Computed values

Task: estimate the PBEsol, from the optical spectrum result for half-Heusler MgNiSb [F-43m] (wavelength: 250, thickness: 10).
Answer: Drude plasma energy ħω_p 5.90 eV

Task: estimate the r2SCAN+rVV10 result for BiSnTe [P3m1].
Answer: hyperbolic bandwidth 0.00 eV, CIE 1976 a,b chroma 3, L* 96, CIELAB a* 1, CIELAB yellow-blue coordinate b* 3 and minimum principal-axis plasma energy ħω_p,min 8.43 eV

Q: What does r²SCAN give for alpha-niobium hemicarbide [Pnma]?
A: The average interband ε2 from 800 to 2500 nm is 39.8, the mean absorption cross section per unit volume of a small sphere in water at wavelengths from 700 to 1350 nm is 4.0 μm² per μm³ and the mean absorption cross section per unit volume of a small sphere in water at wavelengths from 400 to 700 nm is 11.4 μm² per μm³.

Task: estimate the GGA-PBEsol result for CaHg3 [P63/mmc].
Answer: electrical resistivity anisotropy ratio (max/min) 1.20, ρph(300 K) along the most conductive axis 17.65 micro-ohm cm and 300 K nanowire resistivity for a square cross section 8 nm on a side 28.3 micro-ohm cm